Computed values

CdSnGe₂O₆ [#15], (001) facet, 5.3-Å-thick slab | DFT (PBEsol) | ionization potential (IP): 6.26 eV
AlPSiS [#156], freestanding sheet, 1L | PBEsol+D3(BJ) (remark: doubtful) | ionization potential (IP): 6.01 eV
Sb₂AsSe₂ [#12], freestanding sheet, 1L | HSE06+D3 | ionization potential (IP): 4.58 eV
ordered W₀.₅Mo₀.₅SSe, freestanding sheet | HSE12s (remark: doubtful) | ionization potential (IP): 5.66 eV
SiP (silicon monophosphide), substitutional Al impurity at the Si site in a sheet, sublattice concentration 1/32 | r²SCAN+rVV10 (remark: doubtful) | ionization potential (IP): 6.08 eV
ordered InGaS₂.₅Se₀.₅ [#5], (100) facet, 4.6-Å-thick slab | DFT-LDA | ionization potential (IP): 6.12 eV
NaRhS2 [P-3m1], (11-20) surface, 10.8 Å film | rev-vdW-DF2 | ionization potential (IP): 4.78 eV
ZnTe (zinc telluride) [#166], freestanding sheet, number of layers: 2 | rVV10 | ionization potential (IP): 5.18 eV; vs measured: ZnTe (F-43m): ionisation energy = 5.79 eV
Rb4BeP2 [R-3m], (11-20) surface, 5.7 Å film | HSE06 hybrid DFT | ionization potential (IP): 1.96 eV
Ba₂MgB₂S₆ [#12], (100) facet, 14.9-Å-thick slab | DFT-LDA | ionization potential (IP): 4.43 eV
SrHOBr [#186], (112̄0) facet, 8.3-Å-thick slab | MS-PBEl | ionization potential (IP): 6.08 eV
In4AlP2Sb3 [Imm2], (010) surface, 4.4 Å film | HSE06 hybrid DFT | ionization potential (IP): 4.85 eV
monoclinic zinc diarsenide, (001) facet, 11.7-Å-thick slab | optB88-vdW | ionization potential (IP): 5.15 eV
CsVSSe₂ [#2], (010) facet, 19.7-Å-thick slab | HSE06 hybrid DFT (remark: doubtful: the cell may not be fully relaxed) | ionization potential (IP): 4.19 eV
Sn2PtS4Se2, neutral Sn vacancy (next to 3 S and 3 Se) in a sheet, 27-atom cell | HSE12 (remark: doubtful) | ionization potential (IP): 6.73 eV
Hf3N4 [R-3m], (11-20) surface, 6.8 Å film | HSE06 hybrid DFT | ionization potential (IP): 4.28 eV
ordered Ga₀.₄Al₀.₆As [#8], (010) facet, 6.0-Å-thick slab | r2SCAN meta-GGA | ionization potential (IP): 5.50 eV
MgCuP (magnesium copper phosphide) [#189], (101̄0) facet, 21.7-Å-thick slab | r²SCAN+rVV10 | ionization potential (IP): 2.97 eV
Mn2CoO6 [P-31m], sheet, 2 layers | r2SCAN meta-GGA | ionization potential (IP): 8.46 eV
FrAgS (francium silver sulfide) [#63], (010) facet, 13.7-Å-thick slab | DFT-LDA | ionization potential (IP): 3.73 eV
AcSbOSe₂ [#129], freestanding sheet, 1L | r²SCAN+D3(BJ) | ionization potential (IP): 5.13 eV
LaYCrN₄ (lanthanum yttrium chromium nitride) [#11], (110) facet, 7.6-Å-thick slab | DFT (PBEsol) | ionization potential (IP): 3.91 eV
cubic calcium zirconium hexafluoride [#225], (110) facet, 12.0-Å-thick slab | DFT (PBEsol) | ionization potential (IP): 8.78 eV
Ba₂HgAsBi [#36], (100) facet, 9.5-Å-thick slab | DFT (PBEsol) | ionization potential (IP): 3.31 eV